Simulation summary

A free-standing 0.71 nm thick (100) film of CoSi2 (Fm-3m) (5 atomic layers, both faces Si-terminated, 300 K, current along [001]) was studied in RPBE on rescaled r2SCAN geometries (remark: not checked against measurements), where its Sharvin conductance per unit width with EF shifted by -0.2 eV equals 9.75 G₀/nm, its Sharvin conductance per unit width with EF shifted by -0.1 eV equals 7.97 G₀/nm, its Sharvin conductance per unit width with EF shifted by +0.1 eV equals 6.99 G₀/nm and its Sharvin conductance per unit width with EF shifted by +0.2 eV equals 7.46 G₀/nm.

A freestanding 1.11-nm-thick (0001)-oriented thin film of hexagonal MoP (P-6m2, No. 187) (thickness 7 atomic layers, two Mo-terminated surfaces, T = 300 K, I ∥ [11-20]) was studied in r2SCAN (remark: not checked against measurements), where its ballistic conductance per unit width equals 8.11 G₀/nm, its area-specific ballistic conductance G_bal/A equals 0.565 ×10¹⁵ S/m², its per-area ballistic conductance ratio (G/A)/(G/A)_bulk equals 0.942 and its ratio of electrical conductivity to that of the bulk for a common constant relaxation time equals 0.475.

Within PBEsol + non-self-consistent spin-orbit coupling on rescaled r2SCAN geometries, a freestanding 0.43-nm-thick (0001)-oriented thin film of hexagonal Os (P63/mmc, No. 194) (2 atomic layers thick, [1-100] transport direction, T = 300 K) (remark: not checked against measurements) is found to have a Sharvin conductance per unit width with EF shifted by -0.2 eV of 7.53 G₀/nm, a Sharvin conductance per unit width with EF shifted by -0.1 eV of 7.98 G₀/nm, a Sharvin conductance per unit width with EF shifted by +0.1 eV of 9.58 G₀/nm and a Sharvin conductance per unit width with EF shifted by +0.2 eV of 10.4 G₀/nm.

Within r2SCAN, a free-standing 0.38 nm thick (110) film of NiSi2 (Fm-3m) (2 atomic layers, 300 K, current along [001]) (remark: not checked against measurements) is found to have a ballistic conductance per unit width of 3.20 G₀/nm, an area-specific ballistic conductance G_bal/A of 0.652 ×10¹⁵ S/m², a per-area ballistic conductance ratio (G/A)/(G/A)_bulk of 1.25 and a ratio of electrical conductivity to that of the bulk for a common constant relaxation time of 1.21.